Simulation summary

At the ωB97M-V//ωB97X-D3(BJ) level, the gas-phase dissociative ionization e⁻ + La(NH2)(OiPr)2 → La(OiPr)2⁺ + NH2 + 2 e⁻ (remark: not checked against measurements) shows a thermochemical threshold energy at 0 K of 8.56 eV.
At the CCSD(T)//ωB97X-D3(BJ) level, the gas-phase ion-pair formation e⁻ + LaCl3(SMe2) → LaCl3⁻ + Me2S⁺ + e⁻ (remark: not checked against measurements) shows a thermochemical threshold energy at 0 K of 8.23 eV.
At the B2GP-PLYP-D3(BJ)//ωB97X-D3(BJ) level, the gas-phase dissociative ionization e⁻ + TeH(SMe) → TeH + SMe⁺ (rearranged) + 2 e⁻ (remark: not checked against measurements) shows a thermochemical threshold energy at 0 K of 9.93 eV.
At the B2GP-PLYP-D3(BJ)//ωB97X-D3(BJ) level, the gas-phase dissociative ionization e⁻ + Ru(CO)(tBu-dad) → Ru(tBu-dad)⁺ + CO + 2 e⁻ (tBu-dad: 1,4-di-tert-butyl-1,4-diazabutadiene) (remark: not checked against measurements; a ground state's spin is unsure; spin-contaminated) shows a thermochemical threshold energy at 0 K of 8.16 eV.
At the B2GP-PLYP-D3(BJ)//ωB97X-D3(BJ) level, the gas-phase dissociative ionization e⁻ + Sc(OH)(OEt)2 → Sc(OEt)2 + OH⁺ + 2 e⁻ (remark: not checked against measurements) shows a thermochemical threshold energy at 0 K of 18.34 eV.
According to B2GP-PLYP-D3(BJ)//ωB97X-D3(BJ), the gas-phase dissociative electron attachment e⁻ + VH(NHMe)3 → VH(NHMe)2 + NHMe⁻ (remark: not checked against measurements) has a thermochemical threshold energy at 0 K of 3.00 eV.
At the B2GP-PLYP-D3(BJ)//ωB97X-D3(BJ) level, the gas-phase dissociative electron attachment e⁻ + MoCl(NCMe)2 → Mo(NCMe)2 + Cl⁻ (NCMe: acetonitrile) (remark: not checked against measurements) shows a thermochemical threshold energy at 0 K of 1.28 eV.
At the CCSD(T)//ωB97X-D3(BJ) level, the gas-phase dissociative electron attachment e⁻ + GaMe2(SiMe3) → GaMe(SiMe3) + CH3⁻ (remark: not checked against measurements) shows a thermochemical threshold energy at 0 K of 3.09 eV.
According to PBE0-D3(BJ)//ωB97X-D3(BJ), the gas-phase dissociative electron attachment e⁻ + LaCl2(OtBu) → LaCl2 + OtBu⁻ (remark: not checked against measurements) has a thermochemical threshold energy at 0 K of 3.24 eV.
At the PBE0-D3(BJ)//ωB97X-D3(BJ) level, the gas-phase dissociative electron attachment e⁻ + W(vtms)(CO)4 → W(vtms)(CO)3⁻ (rearranged) + CO (vtms: vinyltrimethylsilane) (remark: not checked against measurements) shows a thermochemical threshold energy at 0 K of 0.08 eV.
At the PBE0-D3(BJ)//ωB97X-D3(BJ) level, the gas-phase dissociative electron attachment e⁻ + AsMe2(NHtBu) → AsMe2⁻ + NHtBu (remark: not checked against measurements) shows a thermochemical threshold energy at 0 K of 2.04 eV.
At the CCSD(T)//ωB97X-D3(BJ) level, the gas-phase ion-pair formation e⁻ + InCl3(OMe2) → InCl3⁻ + Me2O⁺ + e⁻ (remark: not checked against measurements) shows a thermochemical threshold energy at 0 K of 8.60 eV.
At the PBE0-D3(BJ)//ωB97X-D3(BJ) level, the gas-phase ion-pair formation e⁻ + GeF(hmds) → Ge(hmds)⁺ + F⁻ + e⁻ (hmds: bis(trimethylsilyl)amido) (remark: not checked against measurements) shows a thermochemical threshold energy at 0 K of 7.83 eV.
According to r2SCAN-D4//ωB97X-D3(BJ), the gas-phase dissociative electron attachment e⁻ + BMe2(SiMe3) → BMe2 + SiMe3⁻ (remark: not checked against measurements) has a thermochemical threshold energy at 0 K of 2.63 eV.
At the r2SCAN-D4//ωB97X-D3(BJ) level, the gas-phase dissociative electron attachment e⁻ + Co(CO)(NO)(NCMe) → Co(CO)(NCMe)⁻ (rearranged) + NO (NCMe: acetonitrile) (remark: not checked against measurements; a ground state's spin is unsure) shows a thermochemical threshold energy at 0 K of 1.28 eV.
At the CCSD(T)//ωB97X-D3(BJ) level, the gas-phase dissociative ionization e⁻ + AsH(OiPr)2 → AsH(OiPr) + OiPr⁺ (rearranged) + 2 e⁻ (remark: not checked against measurements) shows a thermochemical threshold energy at 0 K of 8.94 eV.
According to ωB97M-V//ωB97X-D3(BJ), the gas-phase dissociative ionization e⁻ + RuH(iPr-amd)(CO)2 → RuH(CO)2⁺ + iPr-amd + 2 e⁻ (iPr-amd: N,N'-diisopropylacetamidinato) (remark: not checked against measurements) has a thermochemical threshold energy at 0 K of 11.48 eV.
At the CCSD(T)//ωB97X-D3(BJ) level, the gas-phase ion-pair formation e⁻ + HfCl2(OMe)2 → HfCl2(OMe)⁺ + OCH3⁻ + e⁻ (remark: not checked against measurements) shows a thermochemical threshold energy at 0 K of 10.93 eV.
According to ωB97M-V//ωB97X-D3(BJ), the gas-phase ion-pair formation e⁻ + Cr(CO)5(NCMe) → Cr(CO)5⁻ + MeCN⁺ + e⁻ (NCMe: acetonitrile) (remark: not checked against measurements; the double hybrid and the other functionals disagree) has a thermochemical threshold energy at 0 K of 11.19 eV.
At the r2SCAN-D4//ωB97X-D3(BJ) level, the gas-phase dissociative electron attachment e⁻ + ScPhCl2 → ScCl2 + Ph⁻ (remark: not checked against measurements) shows a thermochemical threshold energy at 0 K of 2.53 eV.
According to r2SCAN-D4//ωB97X-D3(BJ), the gas-phase dissociative electron attachment e⁻ + Cr(CO)5(PF3) → Cr(CO)4(PF3)⁻ + CO (remark: not checked against measurements) has a thermochemical threshold energy at 0 K of -0.57 eV.
According to B2GP-PLYP-D3(BJ)//ωB97X-D3(BJ), the gas-phase dissociative ionization e⁻ + Y(NEtMe)2(OH) → Y(NEtMe)(OH)⁺ (rearranged) + NEtMe + 2 e⁻ (remark: not checked against measurements) has a thermochemical threshold energy at 0 K of 8.71 eV.
At the CCSD(T)//ωB97X-D3(BJ) level, the gas-phase dissociative ionization e⁻ + VCpF → VCp⁺ + F + 2 e⁻ (remark: not checked against measurements) shows a thermochemical threshold energy at 0 K of 12.39 eV.
According to ωB97M-V//ωB97X-D3(BJ), the gas-phase dissociative ionization e⁻ + YCl2(NHtBu) → YCl2⁺ + NHtBu + 2 e⁻ (remark: not checked against measurements) has a thermochemical threshold energy at 0 K of 10.71 eV.